First-principles data

[r²SCAN] Co0.254Rh0.746 (Fm-3m), random alloy: mean nearest-neighbour Co–Co distance = 2.60 angstrom, mean nearest-neighbour Co–Rh distance = 2.64 angstrom, mean nearest-neighbour Rh–Rh distance = 2.67 angstrom
[r²SCAN] CuSc0.367Al0.633O2 (P63/mmc), configurationally random alloy: mean nearest-neighbour Al–O distance = 1.93 angstrom, mean nearest-neighbour Sc–O distance = 2.09 angstrom
[r²SCAN] CuIn0.625Al0.375S2 (I-42d), configurationally random alloy: mean nearest-neighbour Al–S distance = 2.28 angstrom, mean nearest-neighbour In–S distance = 2.48 angstrom
[r2SCAN+rVV10] AgIn0.65Al0.35Te2 (I-42d), random alloy: mean nearest-neighbour In–Te distance = 2.80 angstrom, mean nearest-neighbour Al–Te distance = 2.64 angstrom